Computed values

Calculations on cubic potassium sodium antimonide (K<sub>2</sub>NaSb) (F-43m) with WC yield an atomic volume of 32 Å³/atom.
Calculations on monoclinic Ag<sub>2</sub>Cd<sub>2</sub>ClI<sub>5</sub> (Cm) with r²SCAN (remark: doubtful) yield a direction-averaged hole mass m<sub>h</sub> (harmonic mean) of 0.881 m0.
Calculations on cubic yttrium indium bismuth oxide (Y<sub>6</sub>InBiO<sub>2</sub>) (Fm-3m) (+1% uniaxial strain along [110]) with sX-LDA yield a density of states N(E) averaged over approximately E<sub>F</sub> ± 0.2 eV of 0.840 states/eV per atom.
Calculations on hexagonal intermetallic PtPd (P-6m2) with r²SCAN yield a Debye temperature from elastic constants of 226.9 K.
Calculations on Ba3SrHf2Se8 (C2) with GGA-PBEsol (remark: doubtful) yield a direction-averaged hole mass m<sub>h</sub> (harmonic mean) of 1.734 m0.
With HSE, we obtain for rhombohedral intermetallic Ta<sub>2</sub>W<sub>4</sub>Mo (R-3m) (-0.8% uniaxial strain along [0001]) an atomic volume of 16 Å³/atom.
Calculations on tetragonal OSbYZn (P4/nmm) with GGA-PBEsol yield an atomic volume of 19 Å³/atom.
With SG4, we obtain for tetragonal zinc molybdate (ZnMoO<sub>4</sub>) (I4<sub>1</sub>/a) a CBM effective mass of 1.01 m0.